Within r²SCAN, a neutral Rh monovacancy in intermetallic CaYRhPd in F-43m (Rh-rich chemical potentials) is found to have a formation energy without structural relaxation of 1.36 eV and a ΔM_tot of 0.0 Bohr magnetons.